Crystal  Case  Theory  Remark  Shortest Ge–Si bond length [angstrom]  Length of the longest germanium–silicon bond [angstrom]  Germanium–germanium bond length [angstrom]  Bond length between surface Ge and adsorbate C [angstrom]
bare Si0.5Ge0.5(100), with buckled dimers (p(2×2))  surface Ge atom (bonded to 2 Si and Ge, and to C of the adsorbate; 0.5 Å below the adsorbate-free surface's top heavy atom) beside intact adsorbed acetylacetone (enol), coverage 0.82 per nm²  r2SCAN+rVV10  one random arrangement of the alloy  2.40  2.42  2.44  2.04